Crystal  Symmetry  System  Method  Remark  Result  expt.
hexagonal TaSiC2  P63mc, #186  -  PET-OMat-S (machine-learned potential)  -  lowest optical phonon frequency at Γ (imaginary shown as negative) 60.15 cm^-1  -
orthorhombic TiSnTe4 (110) surface  Imma, #74  d_slab = 11.4 Å  AM05  -  E_vac − EF 4.63 eV  -
orthorhombic CoPtSi2 (010) surface  Pmc21, #26  d_slab = 5.9 Å  MACE-MPA-0 (machine-learned potential)  -  E_surf 1.81 J m-2  -
hexagonal Ir2RhCo9  P-62m, #189  -  revPBE  -  cell volume per atom 12.3 Å3/atom  -
MgZnO2  P3m1  (11-20) surface, 4.9 Å film  CHGNet 0.3.0 (machine-learned potential)  -  E_surf 1.01 J m-2  -
monoclinic In2AlPAs2 (010) surface  Cm, #8  d_slab = 6.3 Å  PBE0@PBE  -  computed bandgap 1.89 eV  -
tetragonal SrPd2Ge2 (100) surface  I4/mmm, #139  d_slab = 8.7 Å  GGA-PBE  -  DOS near EF (about ±0.2 eV) 0.573 states/eV per atom  -
GeIn2Te4  -  V_Ge (q = 0) in a sheet, cell size N_atoms = 28  GGA-PBEsol  -  DOS near EF (about ±0.4 eV) 0.559 states/eV per atom  -
InGa4P5  Cm  (010) surface, 3.9 Å film  GGA-PBEsol  -  ionisation energy 5.53 eV  -
Pt  Fm-3m  neutral Pt vacancy, 27-atom cell, from the pure elements  GFN1-xTB (tight binding)  -  ΔEf -0.29 eV  Pt (fcc, Fm-3m): vacancy formation energy 1.35 eV
monoclinic ZrWN2O2  Pc, #7  -  GGA-PBE  doubtful  hole effective mass (harmonic mean over directions) 1.600 m_e  -
hexagonal KSnAs (10-10) surface  P63mc, #186  d_slab = 14.2 Å  rev-vdW-DF2  doubtful: the cells may differ in a second way, such as a distortion that only some of them made, so their differences needn't come from the stated change  E_vac − EF 3.57 eV  -
vacancy-ordered double perovskite Cs2ZrI6 (111) surface  -  d_slab = 20.0 Å  HSE06@PBE  -  E_vac − E_CBM 3.10 eV  -
GeSi5N8  R-3m  neutral Si vacancy (4-fold site), 28-atom cell, from the pure elements  GGA-PBE  doubtful: it includes the strain energy of another functional's geometry  ΔEf 9.75 eV  -
Cu  Fm-3m  neutral Cu vacancy, 27-atom cell, from the pure elements  GGA-PBE  doubtful: it includes the strain energy of another functional's geometry  ΔEf 0.71 eV  Cu (Fm-3m): vacancy formation energy 1.31 eV (monovacancy formation enthalpy, two-state trapping model fit, positron annihilation Doppler broadening)
rhombohedral NaLiTaNbO6  R3, #146  -  GGA-PBE  -  cell parameter a 5.391 Å; lattice parameter c 13.93 Å  -